{"compound": "Li5Cr4FeO10", "space_group": "R-3m", "method": "PBE+U", "unit-cell edge length a [angstrom]": 2.970, "unit cell dimension c [angstrom]": 72.70}